DFT results

NiAs-type TiAs was studied in PBE, where its electronic density of states near the Fermi level (within about 0.2 eV) equals 0.853 states/eV per atom, its direction-averaged Drude plasma frequency equals 3.305 eV, its in-plane Drude plasma frequency equals 2.873 eV, its Drude plasma frequency for light polarized along c equals 4.033 eV, its (ρλ)_avg over directions equals 13.53 10⁻¹⁶ Ω m² and its ρλ perpendicular to the c-axis equals 17.55 10⁻¹⁶ Ω m².
LuCuNBr (No. 156) (in the unit cell of LuCuNI) was studied in PBEsol (remark: without LO-TO splitting), where its highest optical phonon frequency at Γ equals 587 cm⁻¹.
Mg3ZnTe4 (P-43m) (+2% biaxial strain in the (111) plane) was studied in PBE, where its theoretical E_gap equals 1.59 eV.
Within PBE, InScO3 (No. 155) is found to have an electron effective mass m* of 0.35 mₑ.